O dangling bond with two Al back bonds close to the interface of amorphous Al$_{2}$O$_{3}$ on monolayer MoS$_{2}$, at a depth of 1.3 Å in amorphous Al$_{2}$O$_{3}$ from interface 1; r2SCAN+rVV10 (remark: one site in one model; the defect moves or rebonds away from this site; includes a wider rearrangement of the stack; its depth differs with its charge; the same calculation in HSE06 missed its lab check); (+1/-1) charge transition level above the VBM of monolayer MoS$_{2}$ 0.33 eV